DFT results

Formula  Space group  System  Method  Remark  Result
orthorhombic InCuAg₄  Amm2, No. 38  (010) slab, 7.4 Å film  HSE06 hybrid DFT  -  density of states within about 0.2 eV of the Fermi level 0.263 states/eV per atom
Bi₂AuY  -  (101) surface slab, about 8 Å thick ({112} on the underlying tetragonal axes), with Sb for the outermost Bi  DFT (PBEsol)  -  density of states within about 0.2 eV of the Fermi level 0.470 states/eV per atom
Sc4GaC2Sb  P-6m2  (11-20) surface, 6.6 Å film  r2SCAN+SOC  -  density of states within about 0.2 eV of the Fermi level 0.193 states/eV per atom
monoclinic YSrO  C2/m, No. 12  (110) slab, 7.8 Å film  HISS  -  density of states within about 0.2 eV of the Fermi level 0.611 states/eV per atom
ZrCu3  P63/mmc  -  optB88-vdW  -  density of states within about 0.2 eV of the Fermi level 0.738 states/eV per atom
monoclinic Sn₂AgLa₈  C2/m, No. 12  (010) slab, 8.0 Å film  r2SCAN+rVV10  -  density of states within about 0.2 eV of the Fermi level 1.195 states/eV per atom
Ag2Al  P21/m  -  HISS  -  density of states within about 0.2 eV of the Fermi level 0.201 states/eV per atom
tetragonal NiSrSi₃  I4mm, No. 107  (100) slab, 12.4 Å film  HSE06 hybrid DFT  doubtful  density of states within about 0.2 eV of the Fermi level 0.266 states/eV per atom
orthorhombic Pd₃Se  Cmcm, No. 63  (100) slab, 7.7 Å film  r2SCAN+SOC  -  density of states within about 0.2 eV of the Fermi level 0.523 states/eV per atom
rhombohedral In₄PdPt₂  R3̄m, No. 166  (101̄1) slab, 10.8 Å film  r2SCAN+rVV10  doubtful: the k-mesh, or the interpolation on it, may be too coarse  density of states within about 0.2 eV of the Fermi level 0.404 states/eV per atom
Ti6Al2O  -  (0001) film, about 9 Å thick (on the ordered crystal's own axes), with Sn for the outermost Ti  DFT (PBEsol)  -  density of states within about 0.2 eV of the Fermi level 0.661 states/eV per atom
Co2AlSi  Fm-3m  (110) surface, 5.9 Å film  HSE06 hybrid DFT  -  density of states within about 0.2 eV of the Fermi level 0.309 states/eV per atom; spin polarisation near the Fermi level 18.35 %; largest spin moment on one atom 1.171 μB
tetragonal CuZr₄Sc  P4/mmm, No. 123  -  OFR2  -  density of states within about 0.2 eV of the Fermi level 1.229 states/eV per atom
tetragonal SnHfSc  P4/nmm, No. 129  (100) slab, 10.5 Å film  HISS  -  density of states within about 0.2 eV of the Fermi level 0.829 states/eV per atom
WTi₂B₂  -  (100) surface slab, about 9 Å thick (on the ordered crystal's own axes), with Sc for the outermost Ti  SG4  -  density of states within about 0.2 eV of the Fermi level 0.626 states/eV per atom
trigonal NbTa₂CN₂  P3m1, No. 156  (112̄0) slab, 7.4 Å film  HSE06 hybrid DFT  -  density of states within about 0.2 eV of the Fermi level 0.363 states/eV per atom